{"compound": "gaseous SnH2(NMe3)", "system": "name: dihydrido(trimethylamine)tin", "method": "CCSD(T)//ωB97X-D3(BJ)", "remark": "not checked against measurements", "ionisation energy (vertical) [eV]": 7.51, "adiabatic ionisation energy [eV]": 7.03, "adiabatic EA (anion relaxes to weakly associated fragments) [eV]": 0.27, "anion vertical detachment energy (anion consists of loosely bound fragments) [eV]": 1.32}
{"compound": "amorphous SiO₂ film surface with an areal OH density of 4.1/nm²", "system": "pyrrole adsorbed, slab cell with a surface area of 1.45 nm²", "method": "transition-state theory on optB88-vdW//r2SCAN+rVV10", "remark": "not checked against measurements; one patch of a glass that a learned potential made; the reference surface relaxed to a lower form; the slab has a lower form", "Arrhenius desorption activation energy of the intact molecule at 250 °C [eV]": 0.92, "log10(k_des/s⁻¹) for molecular desorption at 150 °C": 5.2, "log10(k_des/s⁻¹) for molecular desorption at 250 °C": 7.4, "log10(k_des/s⁻¹) for molecular desorption at 350 °C": 8.8, "log10(k_des/s⁻¹) for molecular desorption at 450 °C": 9.8}
{"compound": "GaAs (gallium(III) arsenide)", "system": "Ru_Ga, μi = μi(pure element) for every species", "method": "rev-vdW-DF2 with HSE06 band edges", "remark": "not checked against measurements", "formation energy with the Fermi level at midgap [eV]": 2.22, "energetically most favorable charge state, Fermi level halfway between VBM and CBM [e]": 1}
{"compound": "surface reaction Rh(C₂H₅)(PF₃)₂_ads → Rh(PF₃)₂_ads + C₂H₅_ads at the Al/Rh-terminated (110) surface of RhAl", "method": "rev-vdW-DF2", "remark": "this method puts whole depositions too far uphill", "ΔE of reaction with adsorbates at infinite separation [eV]": -0.41}
{"compound": "interstitial Y in organosilicate glass (SiCOH) with a CH3/Si ratio of 2/3", "system": "q = +2, midgap Fermi level, mean over the most stable site in each supercell", "method": "DD-PBE0 on r2SCAN geometries", "remark": "not checked against measurements; the glass is a bond-switching model", "dissolution energy with respect to a free Y atom [eV]": -4.15}
{"compound": "InGaZnO₄ (IGZO)", "space_group": "P2/m, No. 10", "system": "Se_O, cation-ordered structure, O site coordinated by 2 Ga + 2 Zn, average distance 2.03 Å, total magnetic moment 1 μB for q = +3 and 0 μB for q = +2, metastable configuration for q = +3", "method": "HISS", "remark": "one charge is never the lowest (negative U); this method missed its lab check", "(2+/3+) level relative to the valence band maximum [eV]": 0.31, "(2+/3+) level's depth below the conduction band minimum [eV]": 3.74}
{"compound": "bare Pt(111)", "system": "N atom (in C2H6N; bonded to 2 C, and to 2 Pt of the surface) of the adsorbed product of the step SiMe3(NMe2) → SiMe3* + NMe2*, coverage 0.94 per nm²", "method": "RPBE ΔSCF on r2SCAN+rVV10 geometries", "remark": "its lab check passed, but had no case like this; the program warned about the relaxation's electronic state; the product may have lower forms", "nitrogen 1s electron binding energy below the Fermi level after calibration against a single experimental peak [eV]": 398.57}
{"compound": "Ti(HCl)(NH)Cl₃ on N/Ti-terminated TiN(100)", "method": "rev-vdW-DF2", "d_min(Ti–N), adsorbate Ti to surface N [Å]": 1.99, "minimum Ti-Ti bond length between adsorbate and surface [Å]": 2.83, "d_min(Cl–Ti), adsorbate Cl to surface Ti [Å]": 2.49, "d_min(N–Ti), adsorbate N to surface Ti [Å]": 1.99, "longest Ti–Cl bond in the adsorbed species [Å]": 2.83, "adsorbate Cl–H bond length [Å]": 1.30}
{"compound": "Cu3Au-type Ir₃Ta", "method": "PBEsol + Boltzmann transport with electron-phonon scattering", "remark": "the same calculation in r2SCAN missed its lab check on Hall coefficients for a constant mean free path", "initial slope dρ_H/dB of the ordinary Hall resistivity at 295 K (negative if electron-like) [×10⁻¹⁰ m³/C]": 4.22, "μ_Hall (T = 295 K, e-ph scattering only) [cm2/V·s]": 54}
{"compound": "Ni(CH₂CHCH₂)* ⟶ Ni* + CH₂CHCH₂* dissociation on the Si-terminated (111) facet of NiSi₂", "method": "harmonic transition-state theory on RPBE//rev-vdW-DF2", "remark": "the saddle is mainly another motion than the bond's breaking", "base-10 logarithm of the forward reaction rate constant in s⁻¹ at 200 °C": 4.0, "base-10 logarithm of the forward reaction rate constant in s⁻¹ at 300 °C": 5.5, "base-10 logarithm of the forward reaction rate constant in s⁻¹ at 400 °C": 6.5, "log₁₀(k_−1/s⁻¹), reverse step, per site with θ = 1 for each reacting adsorbate, T = 300 °C": 9.0}
{"compound": "interstitial C at the (8 -9 1 5)/(4 -3 -1 -15) asymmetric grain boundary (86°) of hcp Ru", "system": "84 sites prescreened with a machine-learned potential, this one at rank 53 from the most stable, 0.97 solute atoms per square nanometre", "method": "r2SCAN", "remark": "not checked against measurements", "segregation energy relative to the most stable bulk Ru site (negative = bound) [eV]": -0.37}
{"compound": "F-terminated Si(100)-(2×1) (one F per dimer atom)", "system": "etch step (*Si)2(*SiF)SiF + HF(g) → (*Si)(*SiF)SiF2 + *SiH (HF breaking the Si-Si back bond; biaxially strained by -2%), 1.14 nm² slab model", "method": "rev-vdW-DF2//r2SCAN+rVV10", "remark": "r2SCAN+rVV10 missed its lab check on barriers", "ΔE‡ relative to the adsorbed reactants [eV]": 1.50, "barrier height relative to the separated reactants [eV]": 1.16, "ΔE‡_rev [eV]": 1.76, "overall barrier height (largest energy of any state relative to any preceding state) [eV]": 1.50}